Calculated properties

Formula; Space group; System; Theory; Remark; Result
3C-SiC; F-43m; B on C's site next to P on Si's site, in its lowest form at each charge; r2SCAN; not checked against measurements; "relaxation volume (charge 0) 2.5 Å³; slope of the formation energy with tensile biaxial strain in the (001) plane (charge 0) -48 meV/%; slope of the formation energy with tensile strain under uniaxial stress along [110] (charge 0, minimum over orientations) -26 meV/%; slope of the formation energy with tensile strain under uniaxial stress along [110] (charge 0, maximum over orientations) -25 meV/%"
diamond cubic Si; Fd-3m; interstitial Ir, in its lowest form at each charge; r2SCAN; the spin is unsure; "relaxation volume (charge +1, Fermi level at the valence band top) 13.7 Å³; relaxation volume (charge +1, Fermi level at the conduction band bottom) 10.8 Å³; slope of the formation energy with tensile biaxial strain in the (001) plane (charge +1, Fermi level at the valence band top, minimum over orientations) -131 meV/%; slope of the formation energy with tensile biaxial strain in the (001) plane (charge +1, Fermi level at the valence band top, maximum over orientations) -52 meV/%; slope of the formation energy with tensile strain under uniaxial stress along [110] (charge +1, Fermi level at the valence band top, minimum over orientations) -88 meV/%; slope of the formation energy with tensile strain under uniaxial stress along [110] (charge +1, Fermi level at the valence band top, maximum over orientations) 16 meV/%"
polar orthorhombic hafnium oxide; Pca21, #29; point defect Co_i, in the energetically most favorable arrangement on its migration route; HSE06; not checked against measurements; "relaxation volume (charge +3, Fermi level at the valence band top) 16.9 Å³; relaxation volume (charge +3, Fermi level at the conduction band bottom) 21.2 Å³"